amorphous InGaZnO4 generated with a cooling rate of 270 K/ps, Zn atom (bonded to 4 O; 2.62 Å from the defect) at interstitial H (charge +1; as a hydroxyl; nearest metals Ga at 2.4 Å, Zn at 2.5 Å, Zn at 2.6 Å, In at 2.9 Å and Zn at 2.9 Å) | r²SCAN (remark: not checked against measurements; a learned potential made the glass; includes a lasting rearrangement of the glass; without the cell's charged background, about 0.2 eV higher per unit of positive charge; with the core hole its sign may differ) | Zn 1s binding energy shift in the initial-state approximation, relative to the Zn mean in the pristine film: 0.23 eV | Zn 1s binding energy shift in the initial-state approximation, relative to the same atom without the defect: 0.00 eV